DFT results

the second transition state in the aqueous oxidation of the Ga-As bond of Ga(OH)2(H2O)-AsH2 (a cluster model of GaAs) by H2O2 with H3O⁺, 3 further explicit waters, etchant at 1 mol/L, its parts already together, multistep oxidation; at this point: Ga-O forms, As-O forms, Ga-As breaks, O-O breaks and 2 H transfers
functional: B3LYP-D4/C-PCM
Ga–As distance to the leaving group: 2.501 Å
imaginary-mode frequency νi (magnitude): 492 cm^-1
length of the forming Ga–O bond: 2.164 Å
entering group–reaction centre–leaving group angle: 89 deg

TS1 for Ga–As cleavage by HCl in the GaAs cluster model Ga(OH)2(H2O)-AsH2 in aqueous solution, 3 further explicit waters, etchant at 1 mol/L, its parts already together, a path on which the metal first binds the new group; at this point: Ga-Cl forms
functional: B3LYP-D4/C-PCM
Ga–As distance to the leaving group: 2.418 Å
imaginary-mode frequency νi (magnitude): 48 cm^-1
length of the forming Ga–Cl bond: 3.029 Å
entering group–reaction centre–leaving group angle: 90 deg